Simulation summary

gaseous n-C6H14, name: hexane | B2GP-PLYP-D3(BJ)//ωB97X-D3(BJ) | IP_vert 10.73 eV | IE_ad 9.77 eV
La-substituted Al0.67Sc0.33N in the layered hexagonal phase, kept flat, with La at 8.33% cation-site occupancy, Al28Sc16La4N48 SQS supercell, one configuration, coherent with wurtzite (0001) at +3% biaxial strain | GGA-PBEsol (remark: the same calculation in HSE06 missed its lab check) | calculated band gap (counting any defect levels) 1.09 eV
amorphous ternary oxide containing indium and zinc in a mole ratio of 2 to 1, In atom (bonded to 5 O; 3.50 Å from the defect) (the lower in coupling of 2 such) at interstitial H (charge -1; as H on metal; nearest metals Zn at 1.6 Å, Zn at 1.7 Å, In at 3.0 Å, Zn at 3.3 Å and In at 3.4 Å) | r²SCAN (remark: such values missed their lab check, which had only other elements; a learned potential made the glass; usually not the lowest form at this charge) | C_Q (e²qQ/h) of ¹¹⁵In 271 MHz | EFG tensor asymmetry 0.83
InGaZnO4 (amorphous, low density, 5.53 g/cm³), In atom (bonded to 5 O at 2.04 to 2.28 Å), defect-free quenched configuration #8 | r²SCAN (remark: such values missed their lab check, which had only other elements; a learned potential made the glass) | C_Q (e²qQ/h) of ¹¹⁵In 307 MHz | EFG tensor asymmetry 0.49
β-Si3N4(0001) with 6.0 OH/nm² and 6.0 NH/nm², bis(acetylacetonato)dioxomolybdenum adsorbed, surface cell area 1.50 nm² | r2SCAN+rVV10 (remark: not checked against measurements; the slab has a lower form) | energy of molecular adsorption, with negative values meaning bound -1.39 eV
rearranged form of hydroxylated hexagonal La2O3(0001), with OH, after replacing 10.0 OH per nm² by Br, removal of one surface atom as LaBr3(g), 1.20 nm² cell | RPBE//r2SCAN+rVV10 (remark: not checked against measurements; a rebuilt layer, which a real surface needn't reach; an upper bound) | E_removal (easiest site found, any ligands from the surface) 1.87 eV
zinc-blende SiGe [F-43m], Mn on Si's site, an ordered alloy, net spin 2 μB at charge +1 and 3 μB at charge 0 | HSE (remark: may be a broken-symmetry spin state; the carrier changes its orbital on the way; from an extrapolated curve; such barriers missed their lab check, and real ones can be far lower) | classical electron capture barrier at charge +1 from the configuration coordinate diagram 2.37 eV
Si(110), with one H on each top Si atom, etch step (*Si)(*SiH)2SiF + HF(g) + HF(g) → (*SiH)2SiF2 + *SiH + HF(g) (HF breaking the Si-Si back bond, with a second HF as the proton's relay), 1.25 nm² cell | HSE06-D3(BJ)//r2SCAN+rVV10 with a ωB97M-V cluster correction (remark: r2SCAN+rVV10 missed its lab check on barriers) | reaction barrier measured from the adsorbed initial state 1.98 eV | transition-state energy minus the sum of the isolated reactant energies 1.34 eV | Ea,rev (from an intermediate) 2.60 eV